DFT results

HSE gives titanium substituting for silicon in beta-silicon nitride (charge -2, spin 1, about Cs symmetry, nucleus: Si with 4 N at 1.67 to 1.76 Å, 3.32 Å from the atom with the most spin, mean of 2 alike) a local spin population from Voronoi analysis of 0.006 electrons, a Ns↑ − Ns↓ in the atom's PAW sphere of 0.003 electrons, a p-projected spin magnetization within the atom's PAW sphere of 0.002 electrons and an atomic d spin population ρd (PAW sphere) of 0.001 electrons.
rev-vdW-DF2 predicts that CH2CHCCH adsorbed on the Al/Rh-terminated RhAl(110) surface (remark: this method missed its lab check) has an adsorption energy E_ads (negative = bound) of -2.37 eV and a formation energy w.r.t. CH4(g) + H2(g) of 4.53 eV.